Computed values

MgCuGa<sub>2</sub> in Cmcm; r2SCAN; average Mg Bader charge: 1.60 e; average Cu Bader charge: -0.86 e; average Ga Bader charge: -0.37 e
Sc<sub>6</sub>Au<sub>2</sub>ON in Fm-3m; r2SCAN; imaginary dielectric function ε<sub>2</sub> (interband only) at 0.5 eV: 33; imaginary dielectric function ε<sub>2</sub> (interband only) at 0.75 eV: 16; imaginary dielectric function ε<sub>2</sub> (interband only) at 1 eV: 15; imaginary dielectric function ε<sub>2</sub> (interband only) at 1.25 eV: 14; imaginary dielectric function ε<sub>2</sub> (interband only) at 1.5 eV: 14; imaginary dielectric function ε<sub>2</sub> (interband only) at 2 eV: 19
Y2CuAl in P4/mmm; r2SCAN; main component V<sub>zz</sub> of the EFG tensor at Al: -1.70 ×10²¹ V/m²; η<sub>Q</sub>(Al): 0.00; Al NQCC (absolute value): 6.02 MHz; position of the highest-frequency peak in the aluminum NQR spectrum: 1.81 MHz
Sc<sub>2</sub>MoC<sub>3</sub> in Pbam; r2SCAN; average Sc Bader charge: 1.67 e; average Mo Bader charge: 1.14 e; average C Bader charge: -1.49 e
Y<sub>3</sub>Ni<sub>6</sub>Ge<sub>2</sub> in Im-3m; r2SCAN; small-sphere absorption in water over the 400–700 nm range: 18 μm²/μm³; small-sphere absorption in water over the 700–1350 nm range: 3.4 μm²/μm³
Sr<sub>3</sub>Zn<sub>7</sub>Ga<sub>4</sub> in C2/m; r2SCAN; n(Zn 3d) per atom summed over filled states: 10; band center ε_3d − E<sub>F</sub> of occupied Zn states: -7.42 eV; n(Ga 4s) per atom summed over filled states: 1.6; band center ε_4s − E<sub>F</sub> of occupied Ga states: -6.16 eV; n(Ga 4p) per atom summed over filled states: 3.3; band center ε_4p − E<sub>F</sub> of occupied Ga states: -2.22 eV
La2P3N7 in C2/c; r2SCAN; electron eff. mass (17° off the (100) normal): 1.1 m_0; electron effective mass perpendicular to that direction: 2.1 m_0
Sr<sub>6</sub>Co<sub>2</sub>RuO<sub>12</sub> in C2/m; r²SCAN+U; orbital-resolved DOS at E<sub>F</sub> for Sr 4d (eV⁻¹ per Sr atom): 0.020; orbital-resolved DOS at E<sub>F</sub> for Co 3d (eV⁻¹ per Co atom): 0.12; orbital-resolved DOS at E<sub>F</sub> for Ru 4d (eV⁻¹ per Ru atom): 1.17; orbital-resolved DOS at E<sub>F</sub> for O 2p (eV⁻¹ per O atom): 0.19
ordered NiRhGe<sub>0.5</sub>Si<sub>0.5</sub> in P4mm; r2SCAN; unscreened free-carrier plasma energy ħω_p: 3.80 eV; lowest unscreened intraband plasma energy over electric-field directions: 3.60 eV; lowest plasmon energy: 19.90 eV; solar absorptance of an opaque sample: 48 %; luminous transmittance T<sub>lum</sub> for a 10 nm thin film: 28 %; spectral width of the hyperbolic regime: 0.00 eV
Sr<sub>6</sub>AsP<sub>2</sub>I<sub>3</sub> in C2/m; r²SCAN+rVV10; n(As 4s) per atom summed over filled states: 1.8; occupied As 4s band centre relative to the VBM: -8.60 eV; n(As 4p) per atom summed over filled states: 5.0; occupied As 4p band centre relative to the VBM: -0.44 eV; n(P 3p) per atom summed over filled states: 5.0; occupied P 3p band centre relative to the VBM: -0.56 eV
CrRh<sub>2</sub>Zn in Fm-3m; r2SCAN (remark: metallic, and in good metals electrons carry most of the heat); ratio of bulk modulus to shear modulus: 2.26; longitudinal sound velocity: 5.64 km s⁻¹; speed of sound (transverse waves): 2.97 km s⁻¹; mean sound speed: 3.32 km s⁻¹; θ<sub>D</sub>: 417 K; minimal lattice thermal conductivity (k<sub>min</sub>): 1.1 W m⁻¹ K⁻¹
C<sub>11</sub>H<sub>9</sub>N<sub>3</sub>O<sub>2</sub>S in P2<sub>1</sub>; r²SCAN+rVV10; H–N nearest-neighbor distance: 1.02 angstrom; C–H nearest-neighbor distance: 1.08 angstrom; O–N nearest-neighbor distance: 1.23 angstrom; C–N nearest-neighbor distance: 1.29 angstrom; nearest-neighbour C–C distance: 1.37 angstrom; C–S nearest-neighbor distance: 1.71 angstrom
lithium manganese silicate in Pc; r²SCAN+U; 46 component of the elastic stiffness tensor in Voigt notation: 2.0 GPa
Fe<sub>2</sub>RhPt in I4/mmm; r²SCAN + SOC; magneto-crystalline anisotropy energy density K<sub>MCA</sub>: -5.08 MJ/m³; magnetocrystalline anisotropy energy: -0.86 meV per magnetic atom
ordered Ti<sub>2</sub>Sn<sub>0.5</sub>Ge<sub>0.5</sub>N in P-6m2; r2SCAN; reflectivity (450 nm): 49 %; reflectivity (550 nm): 54 %; reflectivity (633 nm): 52 %; reflectivity (650 nm): 52 %
Pd<sub>2</sub>ZrSb in P6<sub>3</sub>/mmc, 121Sb nuclear gamma resonance (NGR) spectrum; r2SCAN; Sb isomer shift relative to InSb: 2.41 mm/s; electric quadrupole interaction parameter eQV_zz for antimony: 0.19 mm/s; main component V<sub>zz</sub> of the EFG tensor at Sb: -0.44 ×10²¹ V/m²; η<sub>Q</sub>(Sb): 0.00
TaPt<sub>9</sub>In<sub>2</sub> in P4/mmm; r2SCAN; average QTAIM atomic volume of Ta: 11.5 Å³; average QTAIM atomic volume of Pt: 17.2 Å³; average QTAIM atomic volume of In: 13.0 Å³
CaMg4Au2 in P42/mnm; r2SCAN; reflectivity (450 nm): 76 %; reflectivity (550 nm): 78 %; reflectivity (633 nm): 78 %; reflectivity (650 nm): 79 %
CeMnO(AsO4) in C2/c; r²SCAN+U; J<sub>s</sub>: 0.52 T
LaIrPtGe<sub>2</sub> in P4/nmm; r2SCAN; volume per atom: 19.0 A^3/atom
orthorhombic SnHgAg2Te2S2 in Fmm2; r²SCAN+rVV10; band center ε_3p − E<sub>F</sub> of occupied S states: -3.60 eV
AgIn<sub>2</sub>Ga<sub>9</sub> in P4/mmm; r2SCAN; worst-axis ρ<sub>0λ</sub>: 11.6 ×10⁻¹⁶ Ω m²
LiPt<sub>2</sub>CdGa<sub>2</sub> in P-3m1; r2SCAN; n(Pt 5d) per atom summed over filled states: 9.1; band center ε_5d − E<sub>F</sub> of occupied Pt states: -3.56 eV; n(Cd 4d) per atom summed over filled states: 9.9; band center ε_4d − E<sub>F</sub> of occupied Cd states: -9.31 eV; n(Ga 4s) per atom summed over filled states: 1.3; band center ε_4s − E<sub>F</sub> of occupied Ga states: -7.06 eV
C<sub>16</sub>H<sub>13</sub>BrO<sub>2</sub> in Cc; r²SCAN+rVV10; volume per atom: 9.5 A^3/atom